Calculated properties

PBEsol ΔSCF on r2SCAN+rVV10 geometries predicts that a surface Ru atom (bonded to 9 Ru, and to F of the adsorbate; 1.2 Å below the adsorbate-free surface's top heavy atom; one of 3 alike) beside reacted CF (split into CO (with O from the slab, on Ru) and F (on Ru)) on (2×2)-O_hcp/Ru(0001) at θ_O = 0.25 (0.99 nm⁻² coverage) (remark: its lab check passed, but had no case like this; other products may be lower) has a Ru 3d5/2 core-level binding energy relative to E$_{F}$ (calibrated against one experimental peak) of 279.87 eV and a Ru 3d5/2 CLS relative to the substrate component of -0.12 eV. RPBE ΔSCF on r2SCAN+rVV10 geometries predicts that a surface Ru atom (bonded to 6 Al and 4 Ru, and to O of the adsorbate; level with the adsorbate-free surface's top heavy atom; one of 2 alike) beside adsorbed atomic O on clean RuAl(110) (1.00 nm⁻² coverage) (remark: its lab check passed, but had no case like this; its calibration, in a metal, may not carry over) has a Ru 3d5/2 core-level binding energy relative to E$_{F}$ (calibrated against one experimental peak) of 279.05 eV.